We ran PBEsol ΔSCF on r2SCAN+rVV10 geometries on an I atom (in I2Ti; bonded to Ti, and to Ni of the surface; one of 2 alike) of reacted TiI4 (split into I2Ti (on Ni and Si), I (on Si) and I (on Ni)) on clean NiSi(010) (Pnma setting, b the shortest axis) (coverage 0.89 per nm²) (remark: its lab check passed, but had no case like this; the thin slab distorts; the surface is metastable, as it has a lower form; other products may be lower) and found that its BE(I 3d5/2) relative to the Fermi edge with single-line experimental calibration is 619.27 eV.

When an I atom (bonded to Ga of the surface) of reacted SiH2I2 (split into H2ISi (on As) and I (on Ga)) on bare (110) face of GaAs (coverage 0.74 per nm²) is calculated with PBEsol ΔSCF on r2SCAN+rVV10 geometries (remark: its lab check passed, but had no case like this; other products may be lower), the I 3d5/2 BE (vs. E_vac of the adsorbate-free surface, one-point calibration to experiment) is 623.94 eV.